Computed values

We ran GGA-PBEsol on As incorporated on the S sublattice (site 1 of 2) in hexagonal mercury(II) sulfide [#186] (+0.75% (0001) epitaxial strain, dopant fraction 1/16) and found that its lattice constant a is 4.196 Å, its c lattice constant is 13.59 Å, its doped-site bond distance d_avg, averaged over the 4 nearest neighbours is 2.552 Å and its relative change in volume per atom is 0.606 %. We ran GGA-PBE on TiO2 [Pnma] and found that its E_f is -3.02 eV/atom. Experimentally, TiO2 (phase not stated) has a formation enthalpy of -944 kJ/mol (298 K). When hexagonal strontium titanium telluride SrTiTe3 [#194] is calculated with GGA-PBE, the density of electronic states g(E) within roughly 0.4 eV on either side of the Fermi level is 0.516 states/eV per atom. When a nanosheet of trigonal Ge2Sb2Se5 [#164] (2 ML) is calculated with rev-vdW-DF2, the ionization potential (IP) is 5.15 eV. When a (10-10)-oriented film of palladium chromium antimonide PdCrSb2 (~7 Å thick, outermost Sb replaced by P) is calculated with GGA-PBE, the density of electronic states g(E) within roughly 0.2 eV on either side of the Fermi level is 0.574 states/eV per atom, the degree of spin polarisation around EF is 19.60 % and the maximum local spin moment is 2.742 Bohr magnetons. When MgMnS2 [Cm] is calculated with SCAN (remark: not the ground state), the maximum local spin moment is 4.424 Bohr magnetons. When a sheet of As2Se3 [C2/m] (1 layer) is calculated with HSE06 hybrid DFT, the ionization potential (IP) is 5.55 eV. When a nanosheet of P-aurous bromide (1L) is calculated with PET-OMAD-S+D3(BJ) (machine-learned potential), the cleavage energy is 0.47 J/m2.